We ran HSE on O5P2Rb2S [Imm2, no. 44] and found that its calculated smallest valence-to-conduction band gap at the same k-point is 5.464 eV. We ran GGA-PBEsol on Au2Ba3PtSb3 [R32, no. 155] and found that its frequency of the lowest Γ-point optical mode (negative values denote imaginary frequencies) is 42.55 cm-1. We ran HSE on BrClMgO2Sr2 [I4mm, no. 107] (remark: doubtful: it includes the strain energy of another functional's geometry) and found that its heat of formation is -2.66 eV/atom. We ran r²SCAN on PbS8Sn3 [P422, no. 89] and found that its density is 4.949 g cm⁻³, its mean nearest-neighbor separation is 2.402 angstrom, its cell length a is 6.095 angstrom, its c-axis lattice parameter is 7.403 angstrom, its mean nearest-neighbour (NN) distance of lead for a coordination number of 8 is 3.084 angstrom and its mean nearest-neighbour (NN) distance of tin for a coordination number of 8 is 3.042 angstrom. When Ca5OSb2Te [P4/mmm, no. 123] is calculated with r²SCAN, the electron band mass is 0.26 m_0. When AlGa2N4Sc [Amm2, no. 38] (+0.75% uniaxial strain parallel to [100]) is calculated with r²SCAN, the longest Sc bond length in the first coordination shell is 2.070 angstrom and the average transverse strain is -0.207 %. We ran GGA-PBEsol on AgAlCu [P-3m1, no. 164] and found that its V/N is 14.2 Å³/atom. When MgSc2GeO6 [P-3m1] (+1.6% biaxial strain in the (0001) plane) is calculated with rigid-ion Morse (force field), the frequency of the lowest Γ-point optical mode (negative values denote imaginary frequencies) is -100.2 cm-1.